Computed values

- (010)-oriented Ba₃SiI₂ surface (Fddd), 10.4 Å thick: r2SCAN ionization potential (IP) 2.58 eV
- (010)-oriented SnCdPbTe₃ surface (Imm2), 9.4 Å thick: LDA ionization potential (IP) 4.69 eV
- (110)-oriented IrRaNaH₆ surface (F4̄3m), 11.2 Å thick: HSE06 ionization potential (IP) 5.28 eV
- BaN6 (P21/m), (010) surface, 4.3 Å film: HISS ionization potential (IP) 6.90 eV
- InAl4As2Sb3 (Cm), (010) surface, 8.5 Å film: HSE12 ionization potential (IP) 5.55 eV
- (100)-oriented MoKPO₅Cl surface (P4/nmm), 9.7 Å thick: LDA ionization potential (IP) 4.91 eV
- (112̄0)-oriented IrKS₂ surface (R3m), 16.6 Å thick: optB86b-vdW ionization potential (IP) 3.51 eV
- La3BiSe2 (P-3m1), (10-10) surface, 7.6 Å film: HSE06 ionization potential (IP) 3.05 eV
- (100)-oriented Hg₂CdSe₂Te surface (Cmc2₁), 19.8 Å thick: r2SCAN ionization potential (IP) 5.45 eV
- Cs5CuSb2 (R-3m), (11-20) surface, 12.7 Å film: r2SCAN ionization potential (IP) 1.98 eV
- (112̄0)-oriented In₄PAsSb₂ surface (P3m1), 6.6 Å thick: HSE06 ionization potential (IP) 5.38 eV
- YHBrI, 2D slab: HSE06 (remark: doubtful) ionization potential (IP) 6.74 eV
- (112̄0)-oriented Ca₂RaAs₂ surface (P3̄m1), 7.3 Å thick: HISS ionization potential (IP) 3.96 eV
- TaNaOCl₄, 2D slab: PBEsol ionization potential (IP) 7.78 eV
- (110)-oriented CdSiN₂ surface (I4̄2d), 13.5 Å thick: PBEsol ionization potential (IP) 5.71 eV
- CuScO₂, (112̄0) slab, thickness ≈ 10 Å, Y substituted for the outermost Sc: r2SCAN ionization potential (IP) 3.34 eV